Q: What does DFT (LDA) give for stishovite (SiO₂) (#136)?
A: The energy relative to the C2221 structure is -62.40 meV/atom.